First-principles data

## Ta on Zr's site in amorphous ZrB2, mean over sites
DFT (r2SCAN) results
remark: not checked against measurements; a learned potential made the glass; sites were chosen for an easy hop of the host's atom
energy barrier for hopping into an adjacent Zr vacancy: 2.18 eV

## Re-for-Zr substitution in amorphous Ni₅₀Zr₅₀, avg. over sites
PBEsol on r2SCAN geometries results
remark: not checked against measurements; a learned potential made the glass; only 1 site gave a value; sites were chosen for an easy hop of the host's atom
energy barrier for hopping into an adjacent Zr vacancy: 1.05 eV